Simulation summary

crystal	symmetry	system	functional	EA [eV]
ordered Cd0.6Hg0.4S0.8Te0.2	#44	(100) face, d_slab = 8.5 Å	hybrid DFT (HSE06)	4.3